Simulation summary

Formula & Space group & System & Theory & Remark & Result \\
\hline
orthorhombic Ni3As2O8 & - & temperature: 300, grain: 50, mass of: Ni, mass: 138.9 & Boltzmann equation in r²SCAN+U, with Ni's mass set to 138.9 & without scattering by spins & mean lattice thermal conductivity at 300 K by the Boltzmann equation in r2SCAN+U, with one element's mass changed 12.53 W/(m K); lattice thermal conductivity in its best direction at 300 K by the Boltzmann equation in r2SCAN+U, with one element's mass changed 13.82 W/(m K); lattice thermal conductivity in its worst direction at 300 K by the Boltzmann equation in r2SCAN+U, with one element's mass changed 11.21 W/(m K); ratio of the best direction's lattice thermal conductivity to the worst's at 300 K by the Boltzmann equation in r2SCAN+U, with one element's mass changed 1.23; mean lattice thermal conductivity with one isotope of each element at 300 K by the Boltzmann equation in r2SCAN+U, with one element's mass changed 12.82 W/(m K); lattice thermal conductivity along a at 300 K by the Boltzmann equation in r2SCAN+U, with one element's mass changed 12.57 W/(m K) \\
Co5Ir2 & C2/m & - & r²SCAN & - & volume 12.2 Å³ per atom \\
beta-Zn3As2O6 & - & - & r²SCAN & - & calculated band gap 4.17 eV \\
BiLi & P4/mmm & (110) slab & r²SCAN+rVV10 & - & work function 3.90 eV \\
Sr3Pt3Si & C2/m & - & r²SCAN & - & ratio of the second-greatest to the greatest of the three principal plasma energies 0.70; share of sunlight that a flat surface absorbs 52 %; transmittance of daylight through a film 10 nm thick 43 %; plasmonic quality −ε1/ε2 at 633 nm 0.00; reflectance at 633 nm 42 %; contrast of the reflectance between polarisations at 633 nm 21 points \\
Co6Pa2C & Fm-3m & - & r²SCAN & - & formation energy -0.13 eV per atom \\
Ga5Ni3Dy2 & Ibam & (010) slab & r²SCAN & - & surface energy 1.46 J/m² \\
NaYSe2O6 & R3 & - & DD-r²SCANH with spin-orbit coupling & - & calculated band gap 6.45 eV \\